Simulation summary

With RPBE//r2SCAN+rVV10, we obtain for the reaction 1/2 Cl2(g) → Cl(surface) on Al(110) slab, initially bare, with Cl surface coverage of 17.8 atoms per square nanometre (0.90 nm² cell) (remark: r2SCAN+rVV10 missed its lab check; a rebuilt layer, which a real surface needn't reach) a mean ΔE_rxn from zero up to this coverage of -1.86 eV and a mean differential reaction energy over the coverage step from 13.3 per nm² to this coverage of -1.49 eV.
Calculations on gaseous Ni(CO)2 (name: dicarbonylnickel) with ωB97X-D3(BJ) yield a r(Ni-C) (center to ligand) of 1.774 Å and a C–Ni–C angle of 145 degrees.
With PBE0-D3(BJ)/SMD//B3LYP-D4 with no outer waters, we obtain for the aqueous conversion of [Co(C6H4O2)(H2O)4] (octahedral, quartet, ligand bound by 2 phenolic O) to [Co(C6H5O2)(OH)(H2O)2] (trigonal bipyramidal, quartet, ligand bound by 1 phenolic O and 1 phenolic OH, protonated at coordinated phenolic O) (balanced by liquid water; ligand, in any protonation state: catecholate) (remark: not checked against measurements) a ΔG⦵ at 25 °C of 11.3 kJ/mol.
With r2SCAN, we obtain for N on O's site in amorphous InGaZnO4 (cooled at 270 K/ps) (charge -1, as a nitride ion, with N bonded to Ga at 1.91 Å, Zn at 1.99 Å, Zn at 2.01 Å, Zn at 2.02 Å, Zn at 2.19 Å) (remark: a learned potential made the glass) a largest harmonic vibrational wavenumber with only the defect atoms free to move of 633 cm⁻¹ and a net Bader charge of that nitrogen atom of -1.58 e.
With HSE06//r2SCAN+rVV10, we obtain for Si(100)-(2×1), with one Br on each dimer atom (remark: a thin slab's edges, which may be those of its other face) an E_VBM − E_vac of -6.20 eV and an EC relative to E_vac of -4.54 eV.
Calculations on the 180° domain boundary on (11-20) in wurtzite MgSe (the armchair inversion boundary, at +3% biaxial strain across the polar axis) with PBEsol (remark: not checked against measurements) yield a wall energy of 62 mJ/m², an activation energy per unit area for moving the entire domain wall one step of 57.3 mJ/m² and a polarisation change across the domain wall of 87.7 μC/cm2.
With r2SCAN+rVV10, we obtain for Zn and Zr co-doped wurtzite AlN (8.33% and 8.33% of cation sites, respectively) ((0001) film at +2% biaxial strain, one quasi-random Al40Zn4Zr4N48 cell) a mean in-plane Born effective charge of N (plane normal to c) of -2.63 e and a mean Born dynamical charge of N along [0001] or [001] (c axis) of -2.85 e.
With r2SCAN+rVV10, we obtain for the reaction P-O + HF → P-F + H-O of one molecule with one P-O bond in Si32P4O74 model of phosphosilicate glass with one phosphorus atom per eight silicon atoms (at one 1.58 Å bond picked for a low transition state, with the attacked P bonded to 4 O, and the leaving O to 1 P and 1 Si at an angle of 137° to the bond, in the product) (remark: the glass is a bond-switching model) a Bader charge on the attacked P atom of 3.78 e, a net Bader charge on the departing O of -1.47 e, a Bader effective charge of the F atom originating from the molecule of -0.81 e and a transferred-H Bader charge of 0.67 e.
With HSE06, we obtain for Y on Si's site in beta-Si3N4 (P63/m) (charge -2, spin 1/2, about Cs symmetry, nucleus: N with 2 Si at 1.62 to 1.65 Å and 1 Y at 2.11 Å, 2.11 Å from the atom with the most spin, mean of 2 alike) (remark: this charge is never the stable one; the sign means little, as η is near 1) a ¹⁴N nuclear quadrupole coupling constant of -1.56 MHz and a quadrupole asymmetry parameter of 0.93.
Calculations on the reaction CH3CHCH* → CH2CHCH* + H* on Si-terminated PtSi(011) (axes b < a < c) with harmonic transition-state theory on r2SCAN+rVV10//rev-vdW-DF2 (remark: the same calculation in rev-vdW-DF2 missed its lab check on barriers) yield a log10(k1/s⁻¹), forward step, T = 200 °C of 4.7, a log10(k1/s⁻¹), forward step, T = 300 °C of 5.9, a log10(k1/s⁻¹), forward step, T = 400 °C of 6.8 and a log10 of the reverse rate coefficient in s⁻¹ per surface site at 300 °C, for unit coverages of the reacting species of -1.4.
With r2SCAN+rVV10, we obtain for trimethyl(pyrrolidino)silane adsorbed on TiN(111), with a full layer of O in the places of the next N, and H on one O in three (coverage 1.08 per nm², reacted: SiC7H18N (with H from the surface, unbound)) (remark: not checked against measurements; an idealized termination; other products may be lower) a reactive adsorption energy relative to the gas-phase molecule (negative = exothermic) of -1.43 eV.
Calculations on an adlayer of atomic W on Si-terminated tetragonal WSi2(112) (1.24 nm² cell) with optB88-vdW//rev-vdW-DF2 (remark: not checked against measurements; the surface itself rearranges; at best metastable in rev-vdW-DF2; lies above a mixture of thinner and denser layers in rev-vdW-DF2) yield a mean energy of formation per adsorbate from W(s) at 6.4 per nm² of 1.07 eV.
Calculations on the As_O defect in corundum (Al2O3) (charge 0, spin 1/2, about C2 symmetry) with DD-PBE0 on HSE06 geometries yield a N↑ − N↓ summed over all Al atoms of 0.12 electrons, a N↑ − N↓ summed over all As atoms of 0.60 electrons and a N↑ − N↓ summed over all O atoms of 0.28 electrons.
Calculations on cleavage of Rh(CH2CHCH2)(CO)* into Rh(CH2CHCH2)* and CO* on MnP-type RhSi(011) terminated by Si (axis convention b < a < c) with RPBE//rev-vdW-DF2 (remark: only an estimate, as no saddle converged) yield an activation barrier relative to the adsorbed reactant of 1.43 eV.
Calculations on NiAs-type PtSb (P63/mmc, no. 194) (r2SCAN structure) with r2SCAN with spin–orbit coupling + Boltzmann transport with a constant mean free path (remark: the same calculation in r2SCAN missed its lab check) yield an apparent charge-carrier density from the modulus of the mean Hall constant at 295 K of 4.53 ×10²² cm⁻³ and a Hall mobility at 295 K normalized to a 1 nm mean free path of 1.18 cm² V⁻¹ s⁻¹.
With r2SCAN + Landauer transport, we obtain for the C54 TiSi2 38° (-1 0 -2)/(-3 0 -1) asymmetric GB (with a the shortest axis and c the longest) (remark: this method missed its lab check on pure metals' clean boundaries; a form of nearly equal energy has another resistance) an AR of 2.12 fΩ m², a mean electron reflection probability for incidence from the (-1 0 -2) grain of 55.1 %, a mean electron reflection probability for incidence from the (-3 0 -1) grain of 59.1 % and an area-normalised Landauer conductance, G/A of 0.2698 ×10¹⁵ S/m².
Calculations on N on O's site in MgO (Fm-3m) (charge 0, spin 1/2, about D3d symmetry, nucleus: Mg with 5 O at 2.07 to 2.12 Å and 1 N at 2.14 Å, 2.14 Å from the atom with the most spin, mean of 6 alike) with HSE06 (remark: the isotropic part lacks core polarization) yield a magnesium-25 hyperfine interaction along the principal axis of weakest coupling of 0.56 MHz, a ²⁵Mg A-tensor eigenvalue ranked second by absolute value of 0.57 MHz and a largest-magnitude principal value of the ²⁵Mg hyperfine tensor of -2.06 MHz.
With optB88-vdW//r2SCAN+rVV10, we obtain for the reaction Ru(EtCp)(NC4H4) → Ru(EtCp)* + NC4H4* (Ru(EtCp)(NC4H4) = (ethylcyclopentadienyl)(pyrrolyl)ruthenium) at a full inhibitor layer of (dimethylamino)trimethylsilane (bound by SiMe3(NMe2) → SiC5H14N* + ½ H2; 1.9 per nm²), less one molecule per cell, on bare Ru(0001) surface (1.57 nm² cell) (remark: not checked against measurements; from a constrained structure, not a true saddle) a saddle-point energy relative to the isolated reactants of -1.41 eV, an activation barrier relative to the adsorbed state of 0.83 eV and a shift of the transition-state energy by the inhibitor, inhibited less uninhibited surface, each at its best site of 1.73 eV.
With ωB97M-V//ωB97X-D3(BJ), we obtain for gaseous ScH2(NH2) (name: amidodihydridoscandium) a H 1s character of the orbital vacated on vertical ionization of 77 %, a Sc 3d character of the orbital vacated on vertical ionization of 16 %, a vacated-MO fraction outside the free atoms' occupied AO shells (vertical ionization) of 6 % and a hole-orbital RMS radius (vertical ionisation) of 1.8 Å.
With transition-state theory on ωB97M-V//r2SCAN+rVV10, we obtain for the reaction [C4H12NSi]* + Ru(tmm)(CO)3 → [C4H12NSi]Ru(tmm)(CO)2* + CO (Ru(tmm)(CO)3 = tricarbonyl(trimethylenemethane)ruthenium) at a full inhibitor layer of bis(dimethylamino)dimethylsilane (bound by SiMe2(NMe2)2 + H* → SiC4H12N* + C2H7N; 0.7 per nm²) on methylated amorphous SiO2 (a model of SiOCH), with 2.8 Si-CH3 and 1.4 OH per nm² (1.45 nm² cell, gas at 10 Pa) (remark: not checked against measurements; an unconfirmed saddle; one patch of a glass that a learned potential made; the slab may have a lower form; with estimated vibrations) a log10 of the site-normalized net reaction rate in s⁻¹ at 150 °C, with competing channels neglected of -15.9, a log10 of the site-normalized net reaction rate in s⁻¹ at 250 °C, with competing channels neglected of -13.0 and a log10 of the site-normalized net reaction rate in s⁻¹ at 350 °C, with competing channels neglected of -11.0.
With r2SCAN+rVV10, we obtain for the reaction HCl(g) → Cl* + H* (dissociative adsorption) at the two atoms of one dimer (bare As and bare As) on clean GaAs(001) with the β2(2×4) reconstruction (the dimer is a top one, 2.55 nm² cell) a Cl-As bond length of the newly formed bond in the product of 2.34 Å and a H-As bond length of the newly formed bond in the product of 1.51 Å.
Calculations on perovskite-phase SrTiO3 with C occupying 1 of the Ti sites in 8 formula units (stress-free, space group P1, pseudocubic axes a ≤ b ≤ c) with PBEsol (remark: not checked against measurements; the cell is polar, so this may be a frozen ferroelectric's response; omits the quantum motion that keeps real SrTiO3 non-polar; includes local shifts around the defects) yield a point-charge polarization with formal ionic charges of 34.0 μC/cm2.
Calculations on F_O–C_O in bixbyite In2O3 (in its lowest form at each charge) with DD-r2SCAN (remark: not checked against measurements) yield a minimum eigenvalue of the elastic dipole tensor P(q = +1), electron chemical potential at the VBM (positive for a defect that expands the host) of -0.5 eV, a second-largest principal value of the elastic dipole tensor Pij at q = +1 with the Fermi level at the valence band edge (positive sign for expansion) of 6.0 eV and a largest principal value of the elastic dipole tensor in charge state +1 with the Fermi level at the VBM (positive for lattice expansion) of 18.0 eV.
With optB88-vdW//rev-vdW-DF2, we obtain for formation of cyclo[CCCH(O)CHCHCH]* and H* from cyclo[CCHCH(O)CHCHCH]* on the Mo(321) facet (remark: not checked against measurements) a reaction energy for separately adsorbed reactants and products of -0.87 eV.